Computed values

Formula, System, Functional, Remark, Result
"H-covered Ir(111) at a coverage of 1.3 H atoms/nm², starting from the clean surface", "reaction 1/2 H2(g) → H(surface), 0.76 nm² surface cell", rev-vdW-DF2//r²SCAN+rVV10, r2SCAN+rVV10 missed its lab check, mean reaction energy (from zero up to this coverage) -0.50 eV
reaction H2* → 2 H* on Si-terminated tetragonal MoSi2(112) precovered with 14.5 O per nm², surface cell area 1.24 nm², harmonic transition-state theory on optB88-vdW//rev-vdW-DF2, the same calculation in rev-vdW-DF2 missed its lab check on clean surfaces' barriers; the surface itself rearranges; the layer has a lower arrangement that the search missed; may include a further rebuilding of the surface, "log10 of the forward rate constant in s⁻¹ (200 °C) 0.6; log10 of the forward rate constant in s⁻¹ (300 °C) 2.4; log10 of the forward rate constant in s⁻¹ (400 °C) 3.6; log10 of the backward rate constant in s⁻¹ (300 °C, per site at unit coverages) -5.3"
gas-phase reaction Zn(OMe)2 + NH3 → Zn(NH2)(OMe) + MeOH, -, transition-state theory on ωB97M-V//PBE0-D3(BJ), not checked against measurements; the saddle lies below the separated products; the reactants first form a complex; the barrier from the reactants' complex may be much higher, log10 of the rate per molecule in s⁻¹ under 100 Pa of the co-reactant (200 °C) 3.3; log10 of the rate per molecule in s⁻¹ under 100 Pa of the co-reactant (300 °C) 3.2; log10 of the rate per molecule in s⁻¹ under 100 Pa of the co-reactant (400 °C) 3.1
a-Si3N4 with 4.3 NH2/nm² and 4.3 NH/nm², "reaction NH2* + imidazole → N2C3H3* + NH3, 1.16 nm² supercell", optB88-vdW//r²SCAN+rVV10, r2SCAN+rVV10 missed its lab check on barriers; its edge-sharing tetrahedra may be unusually reactive; one patch of a glass that a learned potential made; other bonds change too; the slab has a lower form, activation barrier (from the adsorbed state) 1.63 eV; transition-state energy (relative to the separated reactants) 0.63 eV
clean (110) facet of W, "reaction Hf(NMe2)4 → C8H23HfN4* + H* (by C-H scission; Hf(NMe2)4 = tetrakis(dimethylamido)hafnium) at a full inhibitor layer of 1,3-diisopropylimidazol-2-ylidene (bound by IiPr → C9H15N2* + ½ H2; 1.3 per nm²), surface cell area 1.48 nm², p = 10 Pa", transition-state theory on optB88-vdW//r²SCAN+rVV10, not checked against measurements; with estimated vibrations, Arrhenius activation energy of the reaction from the adsorbed state (250 °C) 0.53 eV; log10 of the rate constant of the reaction from the adsorbed state in s⁻¹ (250 °C) 3.4; log10 of the reverse rate constant in s⁻¹ (250 °C) 3.0; log10 of the reaction probability per collision (250 °C) -4.8
single H adatom on bare Ti-terminated TiN(111), -, transition-state theory on rev-vdW-DF2, the same calculation in r2SCAN+rVV10 missed its lab check on barriers; the program warned about an electronic state, rate per path of hopping in the easiest direction (25 °C) 6.8e+06 s⁻¹; rate per path of hopping in the easiest direction (100 °C) 1.3e+08 s⁻¹; rate per path of hopping in the easiest direction (250 °C) 3.9e+09 s⁻¹; rate per path of hopping in the easiest direction (400 °C) 2.7e+10 s⁻¹
TeZn, Re_Zn defect, DD-RSH-CAM, "spin-orbit coupling matters here, and is left out; less sure for a partly filled d or f shell; a charge may not be stable", transition level above valence band (+2/+1) 0.15 eV; transition level below conduction band (+2/+1) 2.66 eV; transition level above valence band (0/-1) 2.33 eV; transition level below conduction band (0/-1) 0.48 eV; transition level above valence band (-1/-2) 2.40 eV; transition level below conduction band (-1/-2) 0.41 eV
SiH2OC(CF3)(CHC(CF3)(O)) on Rh(211), -, rev-vdW-DF2, "some starts fell apart, so it may be short-lived", O-Si bond length within the adsorbate 1.81 Å; longest Si-H bond length within the adsorbate 1.81 Å; longest C-F bond length within the adsorbate 1.37 Å